{"formula": "ScTiCo2", "sg": "P4/mmm", "case": "(110) surface, 8.4 Å film", "xc": "r2SCAN", "remark": "doubtful", "mean nearest-neighbor separation [angstrom]": 2.513, "z_max − z_min of the slab's atomic positions [angstrom]": 6.830, "shortest interatomic distance d_min [angstrom]": 2.425}
{"formula": "SrMg2Rh2", "sg": "I4/mmm, #139", "case": "magnesium-site calcium, 25% Ca-doped", "xc": "r2SCAN", "a [angstrom]": 4.419, "c-axis length [angstrom]": 11.32, "mean dopant-site bond length (CN = 4) [angstrom]": 2.792, "per-atom volume change ΔV/V0 [%]": 5.348}
{"formula": "TaNb2", "sg": "Cmmm", "case": "(010) surface, 20.8 Å film", "xc": "LDA", "remark": "doubtful: it includes the strain energy of another functional's geometry", "E_surf [J/m²]": 2.6}
{"formula": "Zr4AlAs", "sg": "P4/mcc, #124", "case": "neutral nitrogen interstitial, 24-atom host supercell, chemical potentials taken from the elemental phases", "xc": "PBEsol", "E_f [eV]": -1.8}
{"formula": "In7As2Sb5", "sg": "P1, #1", "xc": "LDA", "calculated HOMO-LUMO gap [eV]": 0.000}
{"formula": "In6P5As", "sg": "P-4m2, #115", "case": "phosphorus-site antimony (site 2 of 3), 1-in-10 replacement", "xc": "r2SCAN", "a [angstrom]": 4.240, "c-axis length [angstrom]": 17.96, "mean dopant-site bond length (CN = 4) [angstrom]": 2.758, "per-atom volume change ΔV/V0 [%]": 2.689}
{"formula": "InSnBi", "case": "slab cut parallel to the (100) plane, ~9 Å thick", "xc": "r2SCAN", "work function Φ [eV]": 4.0}
{"formula": "(010)-oriented CuHgInTe3 surface", "sg": "Cm, #8", "case": "11.1-Å-thick slab", "xc": "WC", "remark": "doubtful: it includes the strain energy of another functional's geometry", "E_surf [J/m²]": 0.3}
{"formula": "(110)-oriented Fe5Pt4Ni surface", "sg": "Pmmm, #47", "case": "6.5-Å-thick slab", "xc": "PBEsol", "D(E) averaged from about 0.2 eV below to about 0.2 eV above EF [states/eV per atom]": 0.910, "spin polarization around the Fermi energy [%]": -53.61, "maximum local spin moment [μ_B]": 3.032}
{"formula": "MoPt2SiGe2", "sg": "Pmc21, #26", "case": "neutral carbon interstitial, supercell size: 24 atoms", "xc": "optB88-vdW", "D(E) averaged from about 0.4 eV below to about 0.4 eV above EF [states/eV per atom]": 0.290}
{"formula": "KLi2Sb", "case": "slab cut parallel to the (010) plane, approximately 14 Å thick, indexed in the ordered unit cell, with Na on the outermost Li sites", "xc": "TM", "valence band maximum below the vacuum level [eV]": 2.1}
{"formula": "(11-20)-oriented CoPt2Ni surface", "sg": "R-3m, #166", "case": "6.7-Å-thick slab", "xc": "PET-OMat-S (machine-learned potential)", "E_surf [J/m²]": 2.2}
{"formula": "tavorite LiNiSO4F", "case": "neutral nickel vacancy (site 2 of 2), supercell size: 32 atoms", "xc": "r2SCAN", "net spin magnetization integrated over the cell [μ_B]": 4, "maximum local spin moment [μ_B]": 2.019}
{"formula": "(010)-oriented Rh3GeBi2 surface", "sg": "Cmc21, #36", "case": "10.1-Å-thick slab", "xc": "HSE06", "work function Φ [eV]": 4.6}
{"formula": "Mn2IrAl", "sg": "F-43m, #216", "xc": "MACE-MPA-0 (machine-learned potential)", "remark": "without LO-TO splitting", "maximum zone-center phonon frequency (no LO-TO splitting) [cm-1]": 299}
{"formula": "Zr4MoC4", "sg": "I4/m, #87", "xc": "MACE-MPA-0 (machine-learned potential)", "V/N [A^3/atom]": 14}